Calculations on the neutral point defect Pd$_{Y}$ in Al5 Pd1 Y3 (No. 157) (27-atom host supercell) with vdW-DF2 yield a density of states within about 0.4 eV of the Fermi level of 0.471 states/eV per atom.
With DFT (PBEsol), we obtain for Cr1 In1 O2 (No. 166) a volume of 12.6 Å³ per atom.